Crystal & Space group & Case & Functional & Result \\
\hline
ZrTaSeTe₃ & P3m1, trigonal & - & r2SCAN+D3(BJ)-ATM & density of states within about 0.4 eV of the Fermi energy 0.406 states/eV per atom \\
MnCoSb & Fm3̄m, cubic & point defect Bi_Sb (site 1 of 2), 1 in every 8 substituted & HSE12s & density of states within about 0.4 eV of the Fermi energy 0.391 states/eV per atom; spin polarization ratio near the Fermi energy -35.59 %; cell spin magnetic moment 49.03 Bohr magnetons; maximum local spin moment 4.669 Bohr magnetons \\
D019 WIr₃ & - & - & LDA & density of states within about 0.4 eV of the Fermi energy 0.568 states/eV per atom \\
Ba₂TiNbO₆ & P4/mmm, tetragonal & point defect Nbᵢ (q = 0), 30-atom simulation cell & r2SCAN & density of states within about 0.4 eV of the Fermi energy 0.274 states/eV per atom \\
ScNi₄Cu & F4̄3m, cubic & point defect Cu_Sc (q = 0), 24-atom simulation cell & r2SCAN & density of states within about 0.4 eV of the Fermi energy 0.924 states/eV per atom \\
Pt2CuAl3 & P-4m2 & neutral Al vacancy (next to 5 Al, 1 Cu and 4 Pt), 24-atom cell & PBEsol & density of states within about 0.4 eV of the Fermi energy 0.392 states/eV per atom \\
ScMn₂Ga₄ & I4/mmm, tetragonal & point defect Nb_Sc, 1 in every 4 substituted & r2SCAN & density of states within about 0.4 eV of the Fermi energy 0.511 states/eV per atom; spin polarization ratio near the Fermi energy -7.25 %; cell spin magnetic moment 20.02 Bohr magnetons; maximum local spin moment 2.951 Bohr magnetons \\
Au₃Ag₇ & P1̄, triclinic & - & PBEsol & density of states within about 0.4 eV of the Fermi energy 0.241 states/eV per atom \\
TiTa₅ & P2₁/m, monoclinic & point defect Mo_Ti, 1 in every 4 substituted & HSEsol & density of states within about 0.4 eV of the Fermi energy 1.076 states/eV per atom \\
NbVN₂ & P6̄m2, hexagonal & - & HSE06 & density of states within about 0.4 eV of the Fermi energy 0.189 states/eV per atom \\
Ba₆PtSb₂ & P31m, trigonal & point defect Ge_Sb, 1 in every 6 substituted & r2SCAN & density of states within about 0.4 eV of the Fermi energy 0.816 states/eV per atom \\
HfCu₄Zn & F4̄3m, cubic & point defect Ti_Hf, 1 in every 4 substituted & vdW-DF3-opt2 & density of states within about 0.4 eV of the Fermi energy 0.368 states/eV per atom \\